First-principles data

* tetragonal ZrTi₂Nb₂N₅ (I4mm, tetragonal), (1 1 0) slab, 8.7 Å film: hybrid DFT (HSE06) (remark: doubtful: it includes the strain energy of another functional's geometry) surface energy 1.27 J/m²
* tetragonal Cs₂SbOF₅ (I4mm, tetragonal), Rb_Cs defect, 1 in 8: hybrid DFT (HSE06) lattice constant a 6.375 Å, lattice constant c 10.03 Å, mean distance from the doped site to its 12 nearest neighbours 3.308 Å, change in volume per atom -1.071 %
* orthorhombic La₂IrPd (Amm2, orthorhombic): DFT (r2SCAN) density of states within about 0.2 eV of the Fermi level 0.554 states/eV per atom, mean Fermi velocity 5.333 10⁵ m/s
* ZrTe (P-6m2), I substituting for Te, 1 in 18: DFT (LDA) (remark: doubtful: it includes the strain energy of another functional's geometry) substitution energy 0.80 eV
* cubic TiPdNiAl (F4̄3m, cubic): DFT (r2SCAN) lattice constant a 6.045 Å
* trigonal Mn₃Se₄Te₂ (P3m1, trigonal), Va_Se⁰ defect (site 1 of 4), 36-atom cell, from the pure elements: DFT (LDA) (remark: doubtful: it includes the strain energy of another functional's geometry) defect formation energy 1.40 eV
* ZnCdSn2O6 (R3): DFT (r2SCAN) transverse speed of sound in a polycrystal 3.361 km/s, elastic Debye temperature 490.7 K
* ordered GeSe₀.₅Te₀.₅, two-dimensional (2D) nanosheet: DFT (PBEsol) lattice constant a 4.052 Å, lattice constant b 4.184 Å, height between the outermost atoms 2.842 Å
* monoclinic YSc₅S₆ (C2/m, monoclinic), (0 1 0) slab, 16.5 Å film: HISS+SOC work function 2.89 eV
* BaPtZn3 (Cmc21), (010) surface, 12.0 Å film: vdW-DF-C09 (remark: doubtful: it includes the strain energy of another functional's geometry) surface energy 1.09 J/m²
* 6R-tantalum diselenide (R3m, rhombohedral), Te_Se defect (site 1 of 4), 1 in 16: r2SCAN+D3(BJ) lattice constant a 3.476 Å, lattice constant c 38.15 Å, mean distance from the doped site to its 3 nearest neighbours 2.781 Å, change in volume per atom 1.338 %
* orthorhombic Co₅NiB₂ (Pmn2₁, orthorhombic), P_B defect (site 2 of 2), 1 in 8: PET-OMat-S (machine-learned potential) substitution energy -0.32 eV
* orthorhombic Cd₃STe₂ (Imm2, orthorhombic), Va_Te⁰ defect, 30-atom cell: DFT (r2SCAN) mean outward shift of the defect site's first shell of neighbours -0.142 Å, largest shift of a host atom 0.880 Å
* orthorhombic La₄Lu₂IrTe₂ (Amm2, orthorhombic): MACE-MPA-0 (machine-learned potential) (remark: doubtful: the cell and its end members may not have kept one structure) energy of mixing from La6IrTe2 and Lu6IrTe2 in the P-62m structure 99.78 meV/atom
* hexagonal Sr₆RhSb₂ (P6̄2m, hexagonal): DFT (PBEsol) bulk modulus 33 GPa
* rhombohedral Sr₂NiCu (R3m, rhombohedral), (112̄0) slab, 8.3 Å film: r2SCAN+rVV10 surface energy 0.82 J/m²